[PBEsol] YSc4InN6 [P3m1]: CBM effective mass = 0.33 m_e
[r2SCAN] Ni2TaAl [P4/mmm, no. 123]: average DOS within approximately ±0.2 eV of the Fermi level = 0.647 states/eV per atom, avg. Fermi velocity v_F = 4.696 10⁵ m/s, VRH shear modulus G = 83.93 GPa, E_Hill = 220.9 GPa, elastic tensor component C11 = 263.5 GPa, elastic tensor component C12 = 174.2 GPa
[r2SCAN] HfTa2SiC4 [P3m1], on the lattice of HfTi2SiC4: mean nearest-neighbour (NN) spacing = 1.980 Å, mean distance between the tantalum site and the 4 closest atoms = 2.052 Å
[PBEsol] BaCaMn4As4 [Pm, no. 6], +2% biaxial strain in the (001) plane: average DOS within approximately ±0.2 eV of the Fermi level = 0.731 states/eV per atom, spin polarization near E_F = 4.08 %, max. atomic spin moment m_s = 3.104 Bohr magnetons, E_strained − E_unstrained = 4.144 meV per atom, mean biaxial stress (tension positive) = 1.607 GPa